DFT results

Task: estimate the PBE+D3(BJ) result for ordered CdS$_{0.25}$Se$_{0.5}$Te$_{0.25}$ [P3m1].
Answer: E$_f$ -0.50 eV per atom

Task: estimate the LDA result for a two-dimensional (2D) nanosheet of ZrSnTe$_4$.
Answer: E$_f$ -0.37 eV per atom